Calculated properties

a-In–Ga–Zn–O with cation ratio In:Ga:Zn = 2:1:1, O atom (neighbours Zn at 2.03 Å (which has 4 O), Zn at 2.03 Å (4 O), In at 2.13 Å (6 O), In at 2.25 Å (6 O)), defect-free, melt-quenched sample 4 / r²SCAN ΔSCF (remark: not checked against measurements; a learned potential made the glass) / EB(O 1s) − ⟨EB(O 1s, defect-free film)⟩: -0.28 eV
tetragonal PbTiO3 (P4mm), interstitial Co, with the pure elements as reservoirs / r²SCAN with HSE06 band edges (remark: a lower state may be missing; not checked against measurements) / defect formation energy with EF halfway between the VBM and CBM: 1.02 eV / thermodynamically stable charge state at EF = E_VBM + Eg/2: 2 e
BCC Ta(110) to CsCl-type NiAl(110) contact, listed from the bottom up, matched at 6:4 surface cells, each crystal's close-packed rows turned from the last one's by 16° / r2SCAN (remark: this method missed its lab check; an idealized interface) / adhesion work of NiAl atop Ta: 3.87 J/m2
the asymmetric 52.2° grain boundary (5 -11 3)/(-5 -9 7) (Σ31) in bcc W / RPBE (remark: not checked against measurements) / grain boundary energy (γgb): 2.38 J/m2
missing O atom with 2 F atoms added, near the boundary of amorphous HfO2 on amorphous InGa3Zn2O8, d_int = 1.0 Å (in a-HfO2, from interface #1) / HSE06 (remark: one site in one model; includes a wider rearrangement of the stack; a lower structure may be missing; not checked against measurements) / EB (bound if positive) relative to 2 separate interstitial F atoms at 4.0 Å in a-HfO2, for EF = E_VBM(a-InGa3Zn2O8): -1.81 eV / EB (bound if positive) relative to 2 separate interstitial F atoms at 4.0 Å in a-HfO2, for EF = E_midgap(a-InGa3Zn2O8): 1.84 eV / BE (positive if bound) vs. 2 separate interstitial F 4.0 Å into a-HfO2, EF set at the a-InGa3Zn2O8 CBM: 2.19 eV
bare TiN (100) substrate, C atom (bonded to 3 H and In; one of 3 alike) of intact adsorbed InMe3, at a coverage of 0.86/nm² / RPBE ΔSCF on r²SCAN+rVV10 geometries (remark: its lab check passed, but had no case like this; the hole is probably overscreened in this small cell) / binding energy of the C 1s photoemission line (zero at the Fermi level, calibrated using one measured line): 284.50 eV
amorphous-phase Ga2O3, O atom (bonded to 4 Ga; 3.50 Å from the defect) at an O vacancy (charge +2; the missing O was bonded to 3 Ga; nearest metals Ga at 2.2 Å, Ga at 2.3 Å, Ga at 2.7 Å, Ga at 3.3 Å and Ga at 3.8 Å) / r2SCAN (remark: not checked against measurements; a learned potential made the glass; without the cell's charged background, about 0.2 eV higher per unit of positive charge; with the core hole its sign may differ) / O 1s binding energy shift without final-state effects, relative to the O average in the defect-free film: -0.29 eV / defect-induced initial-state shift in the O 1s binding energy of the same atom: 0.14 eV
SrTiO3 (perovskite, 8 f.u. cell, 4 Ca in place of Sr), (111) layer, ε_biaxial = 0%, one quasi-random configuration, SG P1, pseudocubic setting with a ≤ b ≤ c / LDA (remark: not checked against measurements; the perovskite cell's tilts and polarity may come from its cation order; the cell is polar, so this may be a frozen ferroelectric's response; omits the quantum motion that keeps real SrTiO3 non-polar; includes local shifts around the defects) / ionic polarization P_ion (nominal charges): 25.0 μC cm⁻²
TiN(111), with a full layer of NH in the places of the next N versus amorphous HfO2 with 6.7 OH per nm², initial uptake of MoO2Cl2 after the inhibitor butanethiol (100 Pa; a layer with a one-molecule gap in each cell wherever it stays), precursor pressure at the surface 10 Pa / transition-state theory on optB88-vdW//r²SCAN+rVV10 (no better than guessing on published processes) (remark: r2SCAN+rVV10 missed its lab check on sticking probabilities; first steps on ideal surfaces, not a film's selectivity; one patch of a glass that a learned potential made; the limits are for a further step that takes 1 s or no time; this approach missed its lab check on selectivity) / lower limit of log10 of the uptake rate on NH-covered TiN over that on HfO2 (250 °C): -6.2 / upper limit of log10 of the uptake rate on NH-covered TiN over that on HfO2 (250 °C): -2.2
bond scission of adsorbed HCOO that gives CO2* and H* on ruthenium (10-11) / harmonic transition-state theory on optB88-vdW//rev-vdW-DF2 (remark: the same calculation in rev-vdW-DF2 missed its lab check on barriers) / log₁₀ of the forward rate constant kf (s⁻¹) at 200 °C: 6.4 / log₁₀ of the forward rate constant kf (s⁻¹) at 300 °C: 7.5 / log₁₀ of the forward rate constant kf (s⁻¹) at 400 °C: 8.2 / log10(k_rev/s⁻¹) at 300 °C, per site at unit coverages: 7.5
CH2CN* + O* → CHCN* + OH* on Mo(110) / rev-vdW-DF2 (remark: not checked against measurements) / energy change of the surface reaction, each species adsorbed on its own: 0.84 eV
elementary step Ta(NH3)F2(ad) → TaF2(ad) + NH3(ad) on ε-TaN(10-11) terminated by N atoms / optB88-vdW//rev-vdW-DF2 (remark: this method puts whole depositions too far uphill) / energy change of the surface reaction, each species adsorbed on its own: -0.42 eV
LaIr2Ge2 (P4/nmm), r2SCAN structure / r2SCAN / specific Sharvin conductance, (001) plane: 0.196 ×10¹⁵ S/m² / specific Sharvin conductance, (100) plane: 0.553 ×10¹⁵ S/m² / specific Sharvin conductance, (110) plane: 0.536 ×10¹⁵ S/m² / specific Sharvin conductance, (101) plane: 0.524 ×10¹⁵ S/m² / specific Sharvin conductance, (111) plane: 0.521 ×10¹⁵ S/m²
monoclinic HfO2 (P2_1/c), S_O, 3-coordinate O site, mean O–Hf bond length 2.08 Å, spin-only moments 0 μB (charge +8) and 1 μB (charge +7) / DD-r²SCAN (remark: it has rearranged away from the named sites; the same atoms are lower as another defect; one charge is never the lowest (negative U); an unsure charge correction; the carrier changes its orbital on the way; one vibration describes it poorly; from an extrapolated curve; such barriers missed their lab check, and real ones can be far lower) / classical electron trapping barrier from configuration-coordinate potential energy curves, defect charge +8 before capture: 0.03 eV
bare β-Si3N4(0001), Al atom (bonded to 3 N of the surface) of reacted AlMe2Cl (split into Al (on N), 2 × CH3 (on Si) and Cl (on Si)), coverage 0.67 per nm² / PBEsol ΔSCF on r²SCAN+rVV10 geometries (remark: its lab check passed, but had no case like this; the surface is metastable, as it has a lower form; its calibration, in a metal, may not carry over; other products may be lower) / Al 2p3/2 core-level binding energy (CLBE, from the surface's pre-adsorption vacuum level, aligned to one measured peak): 80.23 eV
reaction Ni(CH3N(CH3)CH2C(CH3)O)* → Ni* + CH3N(CH3)CH2C(CH3)O* on Ni-terminated δ-Ni2Si(100) (axes b < a < c) / optB88-vdW//rev-vdW-DF2 (remark: this method puts whole depositions too far uphill) / energy change of the surface reaction, each species adsorbed on its own: 0.05 eV
NH* → H* + N* on Si-terminated Mo3Si(110) / harmonic transition-state theory on RPBE//rev-vdW-DF2 / log₁₀ of the forward rate constant kf (s⁻¹) at 200 °C: -0.3 / log₁₀ of the forward rate constant kf (s⁻¹) at 300 °C: 2.1 / log₁₀ of the forward rate constant kf (s⁻¹) at 400 °C: 3.8 / log10(k_rev/s⁻¹) at 300 °C, per site at unit coverages: 8.2
a-In–Ga–Zn–O with cation ratio In:Ga:Zn = 1:3:2, O atom (bonded to 1 In, 1 Ga and 1 Zn at 1.82 to 2.16 Å), defect-free, melt-quenched sample 3 / r2SCAN (remark: such values missed their lab check; a learned potential made the glass) / ¹⁷O quadrupole coupling C_Q (eQV_zz/h): 4.84 MHz / EFG asymmetry parameter η: 0.51
gaseous MgH(OiPr)⁻, doublet, anion of: hydrido(isopropoxo)magnesium / ωB97X-D3(BJ) / Mg–H distance (center to ligand): 1.777 Å / Mg–O distance: 1.870 Å / H–Mg–O valence angle: 121 degrees
silylation channel of the gas-phase MoCl5 + SiH4 reaction leading to Mo(SiH3)Cl4 + HCl / ωB97X-D3(BJ) / molar reaction entropy ΔrS at T = 298 K and p = 1 bar: 14.4 J/(mol K) / ZPE contribution to the enthalpy of reaction: -1.3 kJ/mol
HfZrO4 (Pc), (Al_Hf–N_O) defect complex, chemically ordered alloy, most stable configuration at every charge state / DD-r²SCAN (remark: the pair may not be bound; not checked against measurements) / charge-state -2 relaxation volume, Fermi level pinned to the valence band edge: 0.6 Å3 / Ω_rel for q = -2 with EF at the conduction-band minimum: -3.7 Å3 / rate of change of the formation energy with equibiaxial tensile strain in (001), charge -2, Fermi level at the top of the valence band: 42 meV/% / dE^f/dε under [100] uniaxial tension, charge state -2, EF = EV: 48 meV/%
tetragonal P42/nmc phase of ZrO2 with Sc on 6.25% of the cation sublattice, 1.56% of O sites vacant for charge compensation and a further 1.56% vacant without compensation, zero stress, one Zr30Sc2O62 special quasirandom structure (SQS) / r²SCAN+rVV10 / mass density ρ: 5.945 g/cm3 / effective infrared-active mode frequency: 224 cm^-1
α-quartz SiO2 (P3_221), migration of the B interstitial, path: the lowest for long-range travel along one line, charge +3 / PBEsol (remark: a rival form or path lies close; not checked against measurements) / migration volume (positive if pressure raises the barrier): -7.1 Å3 / rate of change of the diffusion barrier with equibiaxial tensile strain in the (001) plane: 36 meV/% / minimum strain derivative of the migration barrier over orientations, uniaxial stress along [100] (tensile strain positive): 0 meV/% / upper limit over orientations of the slope of hopping barrier versus tensile strain, uniaxial loading along [100]: 27 meV/%
diamond cubic Si, Re_i, charge -1, spin 1, about Td symmetry, nucleus: Si with 4 Si at 2.31 to 2.39 Å and 1 Re at 2.46 Å, 2.46 Å from the atom with the most spin, mean of 4 alike / DD-PBE0 on HSE06 geometries (remark: sensitive to the k-mesh) / Voronoi spin population of the atom: 0.147 electrons
interstitial F in the subsurface of Ni/Si-terminated NiSi(111), axes b < a < c, the most weakly bound atom of an adsorbed layer of 10.4 F atoms/nm² (8 per cell), with the others left on the surface, most stable site up to 2.15 Å deep / rev-vdW-DF2 (remark: this method missed its lab check on pure metals; metastable, as a structure with another adatom moved lies lower; reference state: metastable, as a structure with a displaced host atom lies lower) / energy relative to adsorbed F: 3.11 eV
a-InGaZnO4 cooled at a rate of 270 × 10¹² K/s, O atom (of a hydroxyl; neighbours Ga at 1.91 Å (which has 4 O), In at 2.24 Å (5 O), Zn at 2.33 Å (5 O); H at 0.973 Å; 0.97 Å from the defect) at interstitial H (charge -1; as a hydroxyl; nearest metals Ga at 2.5 Å, Zn at 2.6 Å, Ga at 2.6 Å, In at 2.8 Å and Ga at 3.0 Å) / HSE06 ΔSCF on r²SCAN geometries (remark: a learned potential made the glass; metals trap two of the electrons, and in HSE06 such forms are almost never as stable as charge +1; includes a lasting rearrangement of the glass; without the cell's charged background, about 0.2 eV higher per unit of positive charge) / EB(O 1s) − ⟨EB(O 1s, defect-free film)⟩: 1.99 eV
bond cleavage in Al(CH3)3* yielding Al(CH3)2* and CH3* on the Al-terminated θ-CuAl2(001) facet with a pre-existing Cl adlayer of 5.5 atoms per nm², periodic surface cell of 1.46 square nanometres / harmonic transition-state theory on r²SCAN+rVV10//rev-vdW-DF2 (remark: the same calculation in rev-vdW-DF2 missed its lab check on clean surfaces' barriers; the surface itself rearranges; the layer rearranges into a higher form than its reference, and a lower one may exist; may be too fast, as any rise to the separated fragments isn't counted) / log₁₀ of the forward rate constant kf (s⁻¹) at 200 °C: 2.9 / log₁₀ of the forward rate constant kf (s⁻¹) at 300 °C: 4.5 / log₁₀ of the forward rate constant kf (s⁻¹) at 400 °C: 5.5 / log10 of the probability of reaction per impinging gas molecule at 300 °C, provided the layer does not block it: -5.8
Zn and Si co-doped wurtzite Al0.67Sc0.33N (4.17% and 4.17% of cation sites, respectively), zero stress, one Al28Sc16Si2Zn2N48 special quasirandom structure (SQS) / r²SCAN+rVV10 (remark: this method missed its lab check) / electromechanical coupling coefficient k_t²: 20.1 %
Ir(111)-(2×2) with 0.25 ML of O in fcc sites, surface Ir atom (bonded to 9 Ir, and to N of the adsorbate; 1.2 Å below the adsorbate-free surface's top heavy atom) beside reacted pyridine (split into C5H4N (on Ir and O) and H (on Ir)), at a coverage of 0.98/nm² / PBEsol ΔSCF on r²SCAN+rVV10 geometries (remark: its lab check passed, but had no case like this; other products may be lower) / binding energy of the Ir 4f7/2 photoemission line (zero at the Fermi level, calibrated using one measured line): 60.60 eV / Ir 4f7/2 relative binding energy (substrate line set to zero): -0.21 eV
Ce-doped antipolar orthorhombic Pbca Hf0.5Zr0.5O2 with 3.12% of the cation sites occupied by Ce, zero stress, one Zr16Hf15CeO64 special quasirandom structure (SQS) / r2SCAN / smallest pseudocubic lattice constant: 5.042 Å / length of the middle pseudocubic axis: 5.094 Å / longest pseudocubic lattice parameter: 5.259 Å
ceria (CeO2) (Fm-3m), Cr_i / DD-RSH-CAM (remark: a lower state may be missing; this method missed its lab check on levels) / full width at half maximum of the emission band at 300 K for electron capture at charge +4: 0.76 eV
an intermediate of the gas-phase ligand exchange WCl6 + BH3 → WHCl5 + BH2Cl, singlet, with both the old and the new bonds / ωB97X-D3(BJ) / interatomic distance R(W-Cl) for the bond cleaved during the reaction: 2.54 Å / W–Cl Mayer BO (bond cleaved in the reaction): 0.54 / interatomic distance R(B-H) for the bond cleaved during the reaction: 1.35 Å / B–H Mayer BO (bond cleaved in the reaction): 0.37 / separation of the tungsten and hydrogen atoms between which the reaction forms a bond: 1.80 Å / bond order (Mayer) of the W–H bond formed on going from reactants to products: 0.51